DFT results

[r2SCAN] In2GaAl3Sb6 (Pm), neutral Ga-on-In antisite (site 1 of 2), 24-atom cell, from the pure elements: energy of formation = 0.05 eV
[PET-MAD-S 1.6 (machine-learned potential)] Mg3Y3Pd2Au (P-62m) (remark: without LO-TO splitting): highest Γ-point phonon frequency = 278 cm-1
[LDA] InAl3As3P (Pm): excess enthalpy over a mechanical mixture of Pmm2 InAl3As4 and Pmm2 InAl3P4 = 3.135 meV atom⁻¹
[TASK] Ti2NbCN2 (I4mm), (110)-oriented surface, film 10.7 angstroms in thickness: WF = 2.44 eV
[r2SCAN] Nb3Cr5N4 (P4mm), Ti substituting for Cr (site 2 of 5), 1 in 20 (remark: doubtful): substitution energy = -0.49 eV
[PBEsol] Sc3Pt3CuGe2 (P-62m): theoretical energy band gap = 0.00 eV
[PBEsol] HfPdCuGa (F-43m), Mo substituting for Hf, 1 in 8: DOS within ~0.4 eV of EF = 0.333 states/eV per atom
[SevenNet-0 (machine-learned potential)] HfTi3C2N2 (P4mm), vanadium at the Ti position (site 1 of 3), on 1 of 12 sublattice sites: substitution energy = 1.66 eV
[PBEsol] Lu2SbPO8 (P-42m): highest Γ-point phonon frequency of the simulation cell = 895.7 cm-1
[HSE06] Co4ZnGa3 (P4/mmm), neutral Zn vacancy, 32-atom cell (remark: doubtful: the average over energy may be far from the value at the Fermi level itself, and can even change the other way): DOS within ~0.4 eV of EF = 0.252 states/eV per atom
[PBEsol] TaFeB4 (P6/mmm), neutral Fe-on-Ta antisite, 24-atom supercell: DOS within ~0.4 eV of EF = 0.478 states/eV per atom, spin polarization ratio near the Fermi energy = 2.82 %, net spin magnetisation per cell = 1.924 μB, maximum site-projected spin moment = 2.330 μB
[HSE06] BaTiF6, (11-20)-oriented slab, ≈7 Å thick, F → H substitution at the outermost F sites: theoretical Eg^dir = 4.354 eV
[PBEsol] La2Pt4CuSi3 (C222), Ge at the Si position (5-fold site), on 1 of 9 sublattice sites: DOS within ~0.4 eV of EF = 0.543 states/eV per atom
[vdW-DF-cx] TiRhP (P-62m), (10-10)-oriented surface, film 10.8 angstroms in thickness: DOS within ~0.2 eV of EF = 0.944 states/eV per atom
[r2SCAN] CsZnAs (C2/m), (010)-oriented surface, film 10.4 angstroms in thickness: surface energy per unit area = 0.48 J m⁻²
[r2SCAN] BaLaCuS2Se (Cmcm), Cl at the Se position, on 1 of 6 sublattice sites: unit-cell parameter a = 4.179 Å, b = 13.91 Å, length of lattice vector c = 11.07 Å, average nearest-neighbor distance at the 2-coordinate dopant site = 3.029 Å, relative change in mean atomic volume = 0.083 %
[HSE12s+SOC] PtNiZn3 (C2/c), (001)-oriented surface, film 4.3 angstroms in thickness: WF = 4.50 eV
[HSE06+D3(BJ)] Pt2SeS3 (P-3m1): theoretical energy band gap = 0.83 eV
[r2SCAN+D3(BJ)] Zn3Ga2Ge3N8 (P-4), neutral Ge vacancy (site 2 of 2), 32-atom cell, from the pure elements: energy of formation = 7.77 eV
[HSE06] Ba4Ga2O (P21/m), neutral Ga-site vacancy (7-fold site), 28-atom simulation cell, with respect to the elemental phases (remark: doubtful: it includes the strain energy of another functional's geometry): energy of formation = 1.20 eV
[PET-OMAD-S (machine-learned potential)] Pt2CuIn4 (R-3m): formation energy from the elements = -0.31 eV/atom
[r2SCAN] Nb3Al2C (P4132): unit-cell parameter a = 7.095 Å
[r2SCAN] GaAlS3, neutral S-site vacancy (next to 2 Al and 1 Ga) in a sheet, 20-atom simulation cell, with respect to the elemental phases: energy of formation = 2.79 eV
[HSE06] La3Zn2 (I4/mmm), Gd at the La position (13-fold site), on 1 of 15 sublattice sites (remark: doubtful: it includes the strain energy of another functional's geometry): substitution energy = 0.03 eV